{"formula": "Ru(10-10) with subsurface interstitial O", "case": "least tightly bound of 7 adsorbed O per cell (10.1 per nm²), incorporated at its most favorable site 2.15 to 4.3 Å into the slab, with the others kept on the surface", "xc": "rev-vdW-DF2", "remark": "metastable, as a structure with another adatom moved lies lower", "O height above the topmost atoms of the clean surface [angstrom]": -2.97, "shortest d(O–Ru) [angstrom]": 1.90, "distance d_O–O to the nearest neighbouring O of the overlayer [angstrom]": 4.45, "Bader effective charge of O [e]": -0.92}